{"compound": "ZnGa2SiSb4", "space_group": "I-42m", "method": "HSE06+D3", "average volume per atom [Å³/atom]": 27.0}
{"compound": "ZnBe2Se2S", "space_group": "Imm2", "method": "DFT (r2SCAN)", "computed E_gap [eV]": 3.25}
{"compound": "Zr2CuZn", "space_group": "Fm-3m", "method": "DFT (r2SCAN)", "modulus of rigidity [GPa]": 28, "tensile modulus [GPa]": 77}
{"compound": "barium metatantalate", "space_group": "Fm-3m", "method": "hybrid DFT (HSE06)", "computed E_gap [eV]": 3.43, "expt.": "BaTa2O6 (orthorhombic): band gap = 4.1 eV"}